At the r2SCAN+rVV10 level, a surface Mo atom (bonded to 10 Mo, and to O of the adsorbate; 0.2 Å above the adsorbate-free surface's top heavy atom; one of 3 alike) beside intact adsorbed Hf(OtBu)4 on clean (110) surface of molybdenum (adsorbate coverage of 0.65 per nm²) shows a length of the shortest molybdenum–molybdenum bond of 2.71 Å, a largest bonded Mo–Mo distance of 3.21 Å and a Mo–O(ads) bond length of 2.16 Å.